In4GaTe3Se2 (R3m) was studied in PET-MAD-S 1.6 (machine-learned potential), where its volume equals 27.4 Å³ per atom.

A slab cut parallel to the (101) plane of LaYAu4 (thickness ~10 Å, Cu replacing the outermost Au atoms) was studied in r²SCAN, where its calculated band gap equals 0.00 eV.

The Ta_Y defect (15-fold site) in Mn5Si3-type Y5Si3 (sublattice concentration 1/20) was studied in HSE06, where its density of states within about 0.4 eV of the Fermi level equals 0.446 states/eV per atom.

Zn substituting for Cu in CaCu2O4 (Pmna) (1 in 8) was studied in r²SCAN, where its net spin moment of the cell equals 1 μB and its largest spin moment on one atom equals 0.212 μB.

The v_Ti^0 defect in Ti3Ga2N (P4132) (24-atom supercell) was studied in HISS, where its density of states within about 0.4 eV of the Fermi level equals 0.340 states/eV per atom.

The v_Pd^0 defect in BaMg4Pd (Pmma) (24-atom supercell) was studied in r²SCAN+SOC, where its density of states within about 0.4 eV of the Fermi level equals 0.583 states/eV per atom.

Within HISS, a neutral Cl vacancy (site 4 of 5) in Li4CuCl5 (R3m) (40-atom cell) is found to have a calculated gap between filled and empty levels of 1.207 eV, a net spin moment of the cell of 1 μB and a largest spin moment on one atom of 0.039 μB.

YZrZn2(110) surface (P4/mmm) (7.2 Å slab) was studied in HSE06, where its work function equals 3.69 eV.

A slab cut parallel to the (010) plane of ScAlO3 (with a thickness of about 8 Å, orientation given in the ordered crystal's own axes) was studied in LDA, where its electron affinity equals 2.03 eV.

Within r²SCAN, the Ca_Pb defect in B1 PbS (sublattice concentration 1/27) is found to have a lattice constant a of 5.966 Å, a mean distance from the doped site to its 6 nearest neighbours of 2.892 Å and a change in volume per atom of -0.390 %.

Within r²SCAN+rVV10, CaGa2SiN4 (I-42m) is found to have a volume of 11.6 Å³ per atom.

Sr3Cd2P4 (C2/m) was studied in PET-OMat-S+D3(BJ) (machine-learned potential), where its energy of formation equals -0.83 eV per atom.

Within PBEsol+DMFT, NaPdTl2F6 (I4/mmm) is found to have a largest lasting moment of a d shell in the paramagnet of 1.672 μB, a largest instantaneous moment of a d shell of 1.748 μB and a mass enhancement of the quasiparticles of 1.179.

Within MS-B86bl, the Sc_Ti defect in TiAl3 (C2/m) (sublattice concentration 1/9) is found to have a density of states within about 0.4 eV of the Fermi level of 0.515 states/eV per atom.

Within SevenNet-l3i5 (machine-learned potential), the Cu_Ti defect in α-Ti (sublattice concentration 1/36) is found to have a substitution energy of -0.14 eV.

The Hf_Nb^0 defect in Hf5NbN6 (R32) (48-atom supercell) was studied in GGA-PBEsol, where its density of states within about 0.4 eV of the Fermi level equals 0.269 states/eV per atom.

Within revTPSS, Au substituting for Te in alpha-TeO2 (P41212) (1 in 8) (remark: doubtful: it includes the strain energy of another functional's geometry) is found to have a substitution energy of 4.30 eV.

Within r²SCAN+D3(BJ), In2AlTe3 (C2/m) is found to have a mean electron mass of 0.26 electron masses.

Within HSE06, SnGeSiO6 (P312) is found to have a calculated band gap of 4.29 eV.

Within GGA-PBEsol, NbCr(110) surface (Pm-3m) (8.7 Å slab) is found to have a density of states within about 0.2 eV of the Fermi level of 1.130 states/eV per atom.

The v_Pb^0 defect (site 1 of 3) in Pb3Sn3Se2Te4 (Cm) (36-atom simulation cell, with respect to the elemental phases) was studied in PET-OMAD-S (machine-learned potential), where its defect formation energy equals 0.99 eV.

The B_N defect (site 7 of 7) in HfZr2Ti4N7 (R3m) (dopant: B, 4.76%) was studied in r²SCAN, where its density of states within about 0.4 eV of the Fermi level equals 0.361 states/eV per atom.

The Pb_Sn defect in ZnGa2SnN4 (Pmm2) (sublattice concentration 1/4) was studied in r²SCAN, where its lattice constant a equals 3.292 Å, its lattice constant b equals 6.569 Å, its lattice constant c equals 4.650 Å, its mean distance from the doped site to its 4 nearest neighbours equals 2.164 Å and its change in volume per atom equals 0.989 %.

Within MACE-MPA-0 (machine-learned potential), V3FeN (Cmcm) is found to have a bulk modulus of 174 GPa.

The Mn_Mg defect in MgGd3O (R-3m) (sublattice concentration 1/6) was studied in GGA-PBEsol, where its lattice constant a equals 6.779 Å, its lattice constant c equals 8.342 Å, its mean distance from the doped site to its 12 nearest neighbours equals 3.367 Å and its change in volume per atom equals -0.929 %.

Ba2Ga2O5 (C2/m) was studied in MACE-MPA-0 (machine-learned potential), where its bulk modulus equals 83 GPa.

The (100) surface of WCo3 (Pmmn) (6.1 Å film) was studied in GGA-PBEsol, where its net moment equals 0.50 μB per atom.

A neutral Sc vacancy (14-fold site) in Sc6ZnAl5 (Cmmm) (36-atom cell) was studied in r²SCAN, where its mean outward shift of the defect site's first shell of neighbours equals -0.140 Å and its largest shift of a host atom equals 0.429 Å.

Mo substituting for V in SrAgVO4 (P21/m) (1 in 4) was studied in GGA-PBEsol, where its lattice constant a equals 5.505 Å, its lattice constant b equals 5.818 Å, its lattice constant c equals 7.148 Å, its mean distance from the doped site to its 4 nearest neighbours equals 1.816 Å and its change in volume per atom equals -2.559 %.

The Si_In defect in tetragonal Rb2KInF6 (sublattice concentration 1/4) was studied in r²SCAN, where its lattice constant a equals 6.349 Å, its lattice constant c equals 9.210 Å, its mean distance from the doped site to its 6 nearest neighbours equals 1.706 Å and its change in volume per atom equals -0.580 %.

A slab cut parallel to the (10-11) plane of Ti4Mo3 (thickness ≈ 11 Å, indexed as {433} in the underlying cubic cell, Nb substituted for the outermost Ti) was studied in GGA-PBEsol, where its work function equals 3.51 eV.

Within r²SCAN, Fe2Ni7 (P-62m) is found to have a density of states within about 0.4 eV of the Fermi level of 0.844 states/eV per atom, a spin polarisation near the Fermi level of -65.57 % and a largest spin moment on one atom of 2.934 μB.